[HSE06] lead tin cadmium sulfide Pb3Sn2CdS6 in C2/m: theoretical smallest direct gap = 0.591 eV, hole mass (harmonic mean over directions) = 0.145 m_e
[r2SCAN] barium calcium tin oxide Ba3CaSn2O9 in P-3m1, (10-10)-plane biaxial strain: -1%: volume = 15.1 Å³/atom